DFT results

r2SCAN predicts that the (001) surface of Ti (Fm-3m) (6.1 Å film) has a DOS within ~0.2 eV of E_F of 2.201 states/eV per atom.

PBEsol gives the Ag2O3 (010) surface (Fdd2) (thickness t = 9.6 Å) an ionization potential (IP) of 6.59 eV.

PET-OMAD-S (machine-learned potential) gives the TaPbSe2 (11-20) surface (P-6m2) (thickness t = 3.4 Å) a surface energy γ of 0.91 J/m^2.

r2SCAN predicts that Y3Sb2As (Immm) (remark: doubtful: it includes the strain energy of another functional's geometry) has an enthalpy of mixing ΔH_mix from the Fm-3m end members YSb and YAs of 28.13 meV atom⁻¹.